Co₂TaV (P4/mmm) by r²SCAN → 450 nm reflectance 55 %, 550 nm reflectance 51 %, 633 nm reflectance 50 %, 650 nm reflectance 50 %
Ca₃Ni₃Si₂ (Pnma) by r²SCAN → 450 nm reflectance 42 %, 550 nm reflectance 53 %, 633 nm reflectance 59 %, 650 nm reflectance 59 %
Co₂Ti₃Zr₄ (C2/m) by r²SCAN → 450 nm reflectance 54 %, 550 nm reflectance 56 %, 633 nm reflectance 58 %, 650 nm reflectance 58 %
BaCd2SbP (P3m1) by r2SCAN+rVV10 → 450 nm reflectance 41 %, 550 nm reflectance 41 %, 633 nm reflectance 42 %, 650 nm reflectance 42 %